Compound & Space group & Case & Theory & Remark & Result \\
\hline
MnCr2GeSe6 & R3 & neutral Cr vacancy (site 2 of 2), 30-atom cell, from the pure elements & SevenNet-l3i5 (machine-learned potential) & - & formation enthalpy 1.15 eV \\
tetragonal Ti$_{2}$NiAu (110) & P4mm & 4.5 Å thick layer & DFT (PBEsol) & - & surface formation energy 1.78 J/m2 \\
tetragonal WRu$_{2}$Zn (110) & P4/mmm & 4.3 Å thick layer & vdW-DF3-opt1 & - & WF 5.02 eV \\
cinnabar-type mercury selenide & - & Ge at the Se position, 1-in-12 replacement & r2SCAN+D3(BJ) & - & substitution energy 1.96 eV \\
1T-Ta2CS2 & P-3m1 & sheet, 3 layers & r2SCAN+D3(BJ) & - & mean NN distance 2.328 Å; thickness t measured between outermost atomic centres 22.75 Å; average spacing between neighboring layers 8.590 Å \\
cubic CaAlF$_{6}$ (001) & Fm-3m & 4.0 Å thick layer & r2SCAN-L & - & density of states within about 0.2 eV of the Fermi energy 1.648 states/eV per atom \\
LuCd8S9 & Cm & close pair & PET-OMat-S (machine-learned potential) & - & binding energy E$_{b}$ of the defect pair (negative for attraction) 0.938 eV \\
La3ScZn4 & P4/mmm & neutral Zn-on-La antisite (12-fold site), 32-atom cell, from the pure elements & optB88-vdW & doubtful: it includes the strain energy of another functional's geometry & formation enthalpy 0.64 eV \\
rhombohedral Mo$_{2}$Ru$_{4}$CuAl & R-3m & - & SevenNet-l3i5 (machine-learned potential) & - & bulk elastic modulus 286 GPa \\
W2SeTe3 & - & neutral W vacancy (next to 2 Se, 4 Te and 2 W) in a sheet, 36-atom cell & r2SCAN+rVV10 & - & density of states within about 0.4 eV of the Fermi energy 0.225 states/eV per atom \\
hexagonal Nb$_{2}$Ni$_{3}$Si (10-10) & P6$_{3}$/mmc & 8.3 Å thick layer & DFT (LDA) & doubtful: it includes the strain energy of another functional's geometry & surface formation energy 2.79 J/m2 \\
monoclinic Ti$_{6}$Ni$_{2}$N (100) & C2/m & 15.1 Å thick layer & DFT (LDA) & doubtful: it includes the strain energy of another functional's geometry & surface formation energy 2.77 J/m2 \\